{"formula": "Ta3Ge5Si", "sg": "C2", "case": "neutral Ge vacancy defect (next to 5 Ge and 5 Ta), 27-atom supercell, referenced to the pure elements", "xc": "DFT-PBE", "E_form [eV]": 1.21}
{"formula": "NiO", "sg": "R-3m", "case": "neutral H interstitial defect, 28-atom simulation cell, O-rich chemical potentials", "xc": "DFT-PBEsol", "E_form [eV]": 1.54}
{"formula": "Sn2Si6C7Ge", "sg": "P3m1", "case": "neutral Si vacancy defect (site 1 of 6), 48-atom supercell, referenced to the pure elements", "xc": "SevenNet-l3i5 (machine-learned potential)", "E_form [eV]": 6.01}
{"formula": "Hf2Zr3N5", "sg": "C2/m", "case": "neutral Zr vacancy defect (site 1 of 2), 30-atom supercell, referenced to the pure elements", "xc": "DFT-PBEsol", "E_form [eV]": 2.86}
{"formula": "Sn2Si4C3Ge3", "sg": "P3m1", "case": "neutral Si vacancy (site 2 of 4), 36-atom cell, from the pure elements", "xc": "DFT-PBE", "remark": "doubtful: it includes the strain energy of another functional's geometry", "E_form [eV]": 1.13}
{"formula": "α-CuInSe2", "case": "neutral Se vacancy defect, 32-atom supercell, referenced to the pure elements", "xc": "PET-MAD-S 1.6 (machine-learned potential)", "E_form [eV]": 2.21}
{"formula": "In3AlO6", "sg": "R3", "case": "neutral Al-on-In antisite defect (site 1 of 3), 40-atom supercell, referenced to the pure elements", "xc": "PET-OMat-S+D3(BJ) (machine-learned potential)", "E_form [eV]": -2.97}
{"formula": "CaMn2Sb2", "sg": "P-3m1", "case": "neutral Sb vacancy defect, (0001) biaxial strain ε = -2.4% (indexed on the ordered crystal's axes), 30 atoms per cell, elemental reference states", "xc": "DFT (LDA)", "remark": "doubtful: it includes the strain energy of another functional's geometry", "E_form [eV]": 3.17}
{"formula": "Ge3Si", "sg": "Cm", "case": "neutral Ge vacancy (site 1 of 9), 36-atom cell, Si-rich", "xc": "MACE-MPA-0 (machine-learned potential)", "E_form [eV]": 1.85}
{"formula": "Ga3PAs2", "sg": "P3m1", "case": "neutral O interstitial, under -0.75% of biaxial strain in the (0001) plane ({111} on the underlying cubic axes), 24-atom cell, from the pure elements", "xc": "MACE-MPA-0 (machine-learned potential)", "E_form [eV]": -1.55}
{"formula": "B2 MgAu", "sg": "Pm-3m", "case": "neutral Au-on-Mg antisite defect, 32-atom simulation cell, Mg-rich chemical potentials", "xc": "PBE+D3", "remark": "doubtful: it includes the strain energy of another functional's geometry", "E_form [eV]": 2.24}
{"formula": "AlB5As6", "sg": "Pm", "case": "neutral B vacancy (site 4 of 5), 24-atom cell, from the pure elements", "xc": "DFT (r2SCAN)", "remark": "doubtful: it includes the strain energy of another functional's geometry", "E_form [eV]": 1.84}
{"formula": "rutile GeO2", "case": "neutral Ge vacancy defect, 48-atom simulation cell, O-rich chemical potentials", "xc": "PW91", "remark": "doubtful: it includes the strain energy of another functional's geometry", "E_form [eV]": 6.43}
{"formula": "InGaAl4N6", "sg": "P3m1", "case": "neutral Al vacancy defect (site 3 of 4), 36-atom supercell, referenced to the pure elements", "xc": "LAK", "remark": "doubtful: it includes the strain energy of another functional's geometry", "E_form [eV]": 8.62}
{"formula": "In2Ga4Sb3As3", "sg": "P3m1", "case": "neutral As-on-Sb antisite defect (site 2 of 3), 36-atom supercell, referenced to the pure elements", "xc": "PET-MAD-S 1.6 (machine-learned potential)", "E_form [eV]": -0.31}
{"formula": "GaAlP2", "sg": "P3m1", "case": "neutral Al vacancy defect (site 2 of 3), 36-atom supercell, referenced to the pure elements", "xc": "MACE-MPA-0+D3(BJ) (machine-learned potential)", "E_form [eV]": 4.09}
{"formula": "Sc5InN6", "sg": "C2/m", "case": "neutral N interstitial, 24-atom cell, from the pure elements", "xc": "MACE-MPA-0+D3(BJ) (machine-learned potential)", "E_form [eV]": 3.41}
{"formula": "stishovite (SiO2)", "sg": "P42/mnm", "case": "neutral Si vacancy, 24-atom cell, O-rich", "xc": "SevenNet-l3i5 (machine-learned potential)", "E_form [eV]": 6.42}
{"formula": "Hf2ZrSi3N8", "sg": "P1", "case": "neutral N vacancy (site 1 of 8), 28-atom cell, from the pure elements", "xc": "MACE-MPA-0 (machine-learned potential)", "E_form [eV]": 2.88}
{"formula": "HfTiC2", "sg": "R-3m", "case": "neutral C vacancy defect, 28-atom supercell, referenced to the pure elements", "xc": "PET-OMat-S (machine-learned potential)", "E_form [eV]": 0.66}
{"formula": "Pt3NiAl4", "sg": "R3", "case": "neutral Ni vacancy, 32-atom cell, from the pure elements", "xc": "DFT-PBEsol", "E_form [eV]": 1.24}
{"formula": "NaLiPt4", "sg": "F-43m", "case": "neutral Na vacancy defect, 24-atom supercell, referenced to the pure elements", "xc": "MACE-MPA-0 (machine-learned potential)", "E_form [eV]": 1.99}
{"formula": "Nb3C2I", "sg": "P-3m1", "case": "neutral B interstitial defect, 24-atom supercell, referenced to the pure elements", "xc": "DFT-PBEsol", "E_form [eV]": 1.97}
{"formula": "YHg", "sg": "Pm-3m", "case": "neutral Y vacancy defect, 32-atom simulation cell, Y-rich chemical potentials", "xc": "DFT-PBEsol", "E_form [eV]": 1.81}